DFT results

Ti2Rh3(001) surface [No. 139], t_film = 7.5 Å by r2SCAN+rVV10 -> work function 4.46 eV
Ti5Co6Ni [No. 12], neutral Ti-on-Co antisite defect (next to 5 Co, 1 Ni and 7 Ti), periodic cell with 24 atoms by r²SCAN -> density of states within about 0.4 eV of the Fermi level 0.659 states/eV per atom, spin polarisation near the Fermi level 27.72 %, net spin moment of the cell 7.769 μB, largest spin moment on one atom 1.190 μB
CaLaRh4In2(11-20) surface [No. 187], t_film = 11.3 Å by r²SCAN -> density of states within about 0.2 eV of the Fermi level 0.682 states/eV per atom
AgGaSeTe [No. 24], substitutional Cu impurity at the Ag site, 12.5% Cu-doped by HSE06 -> lattice constant a 6.087 Å, lattice constant b 6.261 Å, lattice constant c 11.57 Å, mean distance from the doped site to its 4 nearest neighbours 2.593 Å, change in volume per atom -1.400 %
ZrNb2C3(010) surface [No. 71], t_film = 4.5 Å by optB88-vdW -> density of states within about 0.2 eV of the Fermi level 0.424 states/eV per atom
HfPt2S3Se3 [No. 156], substitutional Bi impurity at the Se site (site 2 of 3), 1 out of 12 by r2SCAN+D3(BJ) (remark: doubtful: the moment doesn't fit the electron count, so bands are partly filled on this k-mesh) -> net spin moment of the cell 0.777 μB, largest spin moment on one atom 0.235 μB
Zr5Rh4Cu [P4/mmm], (110) surface, 7.0 Å film by r²SCAN -> mean distance to the nearest neighbour 2.736 Å, distance between the film's outermost nuclei 4.782 Å, shortest distance between two atoms 2.644 Å
Zn3S2Se [P3m1], (11-20) surface, 3.9 Å film by r²SCAN -> electron affinity 3.03 eV